When the (11-20) surface plane of AuAgNa$_2$Te$_2$ (P-6m2) (9.3-Å-thick slab) is calculated with DFT-r2SCAN, the electron affinity χ is 3.2 eV.

When the (100) surface plane of cesium uranate (I4/mmm) (8.7-Å-thick slab) is calculated with HSEsol, the electron affinity χ is 1.0 eV.

We ran r2SCAN+D3(BJ) on a 2D slab of ordered Sn$_{0.8}$Ge$_{0.2}$SSe (Cm) (thickness of 2 layers) (remark: doubtful) and found that its electron affinity χ is 5.8 eV.

When the (110) surface plane of zinc cyanamide (I-42d) (15.5-Å-thick slab) is calculated with DFT-HSE06, the electron affinity χ is 2.5 eV.

When the (11-20) surface plane of Al$_3$InBAs$_5$ (R3m) (7.9-Å-thick slab) is calculated with HISS, the electron affinity χ is 3.9 eV.

When a 2D slab of SbSeO (C2) (thickness of 4 layers) is calculated with rVV10, the electron affinity χ is 4.1 eV.

We ran HSEsol on the (100) surface plane of potassium cuprate(III) (Cmcm) (8.9-Å-thick slab) and found that its electron affinity χ is 2.5 eV.

We ran DFT-HSE06 on a substitutional Br impurity at the I site in a sheet of TlCaTeI (1 in every 9 substituted) (remark: doubtful) and found that its electron affinity χ is 3.4 eV.

When a sheet of Sr2ZnO2I2 (I4/mmm) (2 layers) is calculated with r2SCAN+D4, the electron affinity χ is 3.4 eV.

We ran vdW-DF3-opt1 on the (010) surface of La2S3 (C2/m) (18.9 Å film) and found that its electron affinity χ is 3.0 eV.

We ran DFT-HSE06 on the (11-20) surface plane of scandium antimonide (P6$_3$/mmc) (4.1-Å-thick slab) (remark: doubtful: this k-mesh is coarse for a metal) and found that its electron affinity χ is 4.7 eV.

When the (100) surface of GaAl4As4Sb (I-4m2) (6.1 Å film) is calculated with DFT-r2SCAN, the electron affinity χ is 4.9 eV.

We ran DFT (LDA) on the (100) surface plane of Ag$_2$GeSSe$_2$ (Cmc2$_1$) (18.2-Å-thick slab) and found that its electron affinity χ is 5.1 eV.

When the (010) surface plane of HfBa$_2$OS$_3$ (Immm) (5.0-Å-thick slab) is calculated with DFT-PBEsol, the electron affinity χ is 2.1 eV.

When the (11-20) surface plane of Ti$_2$NAs (R3m) (4.7-Å-thick slab) is calculated with r2SCAN+D3(BJ), the electron affinity χ is 4.1 eV.

When the (10-10) surface of KCrS2 (P-3m1) (6.2 Å film) is calculated with DFT-r2SCAN, the electron affinity χ is 4.0 eV.

When a sheet of ZnBr2 is calculated with DFT-HSE06, the electron affinity χ is 3.0 eV.

When the (010) surface plane of diaspore-type HGaO$_2$ (7.4-Å-thick slab) is calculated with TASK, the electron affinity χ is 2.4 eV.

We ran DFT-HSE06 on the (001) surface plane of CrAsTe (P2$_1$3) (9.4-Å-thick slab) and found that its electron affinity χ is 4.6 eV.

We ran DFT (LDA) on the (001) surface plane of PbY$_2$Te$_4$ (C2/m) (13.6-Å-thick slab) and found that its electron affinity χ is 5.2 eV.

When the (110) surface plane of PdRb$_2$F$_3$Cl (Amm2) (7.1-Å-thick slab) is calculated with r2SCAN+SOC, the electron affinity χ is 2.8 eV.

We ran DFT-HSE06 on the (010) surface plane of In$_2$F$_3$ (C2/m) (8.6-Å-thick slab) and found that its electron affinity χ is 3.3 eV.

When the (100) surface plane of Pb$_2$MgS$_3$ (Immm) (7.9-Å-thick slab) is calculated with DFT-HSE06, the electron affinity χ is 2.7 eV.

We ran DFT-r2SCAN on the (11-20) surface plane of Sn$_2$SrTe$_3$ (P-3m1) (9.0-Å-thick slab) and found that its electron affinity χ is 3.0 eV.

We ran r2SCAN+rVV10 on the (100) surface plane of Zn$_2$BeTe$_3$ (Imm2) (4.2-Å-thick slab) and found that its electron affinity χ is 2.9 eV.

When the (11-20) surface plane of GaYSe$_2$ (R-3m) (6.0-Å-thick slab) is calculated with WC, the electron affinity χ is 3.5 eV.

When the (010) surface plane of Cd$_2$Sr$_3$P$_4$ (C2/m) (6.4-Å-thick slab) is calculated with DFT-r2SCAN (remark: doubtful: the cells may differ in a second way, such as a distortion that only some of them made, so their differences needn't come from the stated change), the electron affinity χ is 3.3 eV.

When the (11-20) surface plane of HgCaO$_2$ (R-3m) (7.1-Å-thick slab) is calculated with DFT-HSE06, the electron affinity χ is 1.9 eV.

When a 2D slab of Bi$_5$SbS$_3$Te$_6$ (Cm) (1-layer slab) is calculated with HISS+SOC (remark: doubtful), the electron affinity χ is 5.0 eV.

When the (11-20) surface plane of ordered In$_{0.5}$Ga$_{0.5}$P$_{0.5}$Sb$_{0.5}$ (P3m1) (4.2-Å-thick slab) is calculated with DFT-PBEsol, the electron affinity χ is 3.9 eV.

We ran DFT-r2SCAN on a (100) surface slab of CuAuRb$_2$Te$_2$ (ca. 8 Å thick, in the ordered crystal's own setting) and found that its electron affinity χ is 1.9 eV.

When the (010) surface plane of Sn$_2$Pb$_3$S$_2$Te$_3$ (Cm) (8.7-Å-thick slab) is calculated with DFT (LDA), the electron affinity χ is 4.1 eV.